Compound  Case  Theory  Remark  Result
α-cristobalite SiO2(101) with 4.9 single silanols per nm²  C atom (in C8H21N2Sn; bonded to 3 C and Sn) of the adsorbed product of the step O-H* + Sn(tBu)(NMe2)3 → O-Sn(tBu)(NMe2)2* + HNMe2, coverage 0.61 per nm²  PBEsol ΔSCF on r2SCAN+rVV10 geometries  its lab check passed, but had no case like this; the product may have lower forms  binding energy Eb of the carbon 1s level with respect to the vacuum level of the surface without adsorbates (calibrated to one measured line) 290.89 eV
clean β-Si3N4(0001) surface  C atom (in C2F2; bonded to F and C, and to N of the surface) of reacted hexafluorobutadiene (split into C2F3 (on N and Si), C2F2 (on N and Si) and F (on Si)), coverage = 0.67/nm2  HSE06 ΔSCF on r2SCAN+rVV10 geometries  its lab check passed, but had no case like this; the surface is metastable, as it has a lower form; other products may be lower  binding energy Eb of the carbon 1s level with respect to the vacuum level of the surface without adsorbates (calibrated to one measured line) 293.37 eV
hydroxylated α-Al2O3(0001), with 15.3 bridging OH per nm²  C atom (bonded to 3 H and C; one of 6 alike) of intact adsorbed Al(OiPr)3, coverage 0.73 per nm²  HSE06 ΔSCF on r2SCAN+rVV10 geometries  its lab check passed, but had no case like this  binding energy Eb of the carbon 1s level with respect to the vacuum level of the surface without adsorbates (calibrated to one measured line) 289.23 eV
clean p(2×2)-reconstructed Si0.5Ge0.5(100) surface with asymmetric dimers  C atom (in C4H10AlO; bonded to 3 H and C; one of 2 alike) of reacted AlMe2(OiPr) (split into C4H10AlO (on Ge and Si) and CH3 (on Si)), coverage = 0.82/nm2  PBEsol ΔSCF on r2SCAN+rVV10 geometries  its lab check passed, but had no case like this; one random arrangement of the alloy; other products may be lower  binding energy Eb of the carbon 1s level with respect to the vacuum level of the surface without adsorbates (calibrated to one measured line) 290.25 eV
amorphous HfO2 with 6.7 F per nm²  C atom (bonded to 3 H and C; C-C 1.52 Å) of intact adsorbed Ru(EtCp)2, coverage 0.84 per nm²  r2SCAN ΔSCF on r2SCAN+rVV10 geometries  its lab check passed, but had no case like this; one small patch, and a learned potential made the glass; the surface is metastable, as it has a lower form  binding energy Eb of the carbon 1s level with respect to the vacuum level of the surface without adsorbates (calibrated to one measured line) 290.02 eV
H–Si(111) (one Si–H bond per top-layer atom)  C atom (in C3H7O; bonded to H, O and 2 C) of reacted acetone (turned into C3H7O (with H from the slab, on Si)), coverage = 0.87/nm2  r2SCAN ΔSCF on r2SCAN+rVV10 geometries  other products may be lower  binding energy Eb of the carbon 1s level with respect to the vacuum level of the surface without adsorbates (calibrated to one measured line) 290.97 eV
adsorbate-free cubic-phase TaN(100) with structural distortion  C atom (bonded to H and 2 C, and to Ta of the surface; C-C 1.52 Å, C-surface Ta 2.27 Å) of intact adsorbed Ru(EtCp)2, coverage = 0.65/nm2  PBEsol ΔSCF on r2SCAN+rVV10 geometries  its lab check passed, but had no case like this; the thin slab distorts; the surface is metastable, as it has a lower form; a lower magnetic state wasn't used; partly dissociated, with a bond stretched by over 18%; the slab is probably too thin, so it may be 0.4 eV off; a bond of the surface opens  C 1s BE (vs. EF, one-point calibration to experiment) 283.80 eV
hydroxylated wurtzite ZnO(0001), with 5.6 bridging OH per nm²  C atom (bonded to 2 O, and to O of the surface) of intact adsorbed CO2, coverage 0.92 per nm²  PBEsol ΔSCF on r2SCAN+rVV10 geometries  the slab has an unscreened polarization field; the slab's own field lowers the top's lines by roughly 0.2 eV against the substrate's; a bond of the surface opens; less sure, as electrons probably drifted into a level that the hole pulls down  binding energy Eb of the carbon 1s level with respect to the vacuum level of the surface without adsorbates (calibrated to one measured line) 291.91 eV
ZrO2(-111) (monoclinic, hydroxylated, bridging OH at 4.5 nm⁻²)  C atom (bonded to 3 H and Si; one of 3 alike) of intact adsorbed SiMe3(OMe), coverage = 0.75/nm2  HSE06 ΔSCF on r2SCAN+rVV10 geometries  its lab check passed, but had no case like this; a bond of the surface opens  binding energy Eb of the carbon 1s level with respect to the vacuum level of the surface without adsorbates (calibrated to one measured line) 289.59 eV
adsorbate-free Cu(111)  C atom (bonded to 3 H and N; one of 6 alike) of intact adsorbed ZrCp(NMe2)3, coverage = 0.67/nm2  RPBE ΔSCF on r2SCAN+rVV10 geometries  its lab check passed, but had no case like this  C 1s BE (vs. EF, one-point calibration to experiment) 285.49 eV
adsorbate-free Mo(110)  C atom (bonded to H, 2 C and Co, and to Mo of the surface; one of 2 alike) of intact adsorbed CoCp2, coverage = 0.89/nm2  RPBE ΔSCF on r2SCAN+rVV10 geometries  its lab check passed, but had no case like this; partly dissociated, with a bond stretched by over 18%  C 1s BE (vs. EF, one-point calibration to experiment) 284.29 eV
bare GaAs(110)  C atom (bonded to O and Co; one of 2 alike) of intact adsorbed CoCp(CO)2, coverage 0.74 per nm²  r2SCAN ΔSCF on r2SCAN+rVV10 geometries  its lab check passed, but had no case like this; less sure, as electrons probably drifted into a level that the hole pulls down  binding energy Eb of the carbon 1s level with respect to the vacuum level of the surface without adsorbates (calibrated to one measured line) 292.47 eV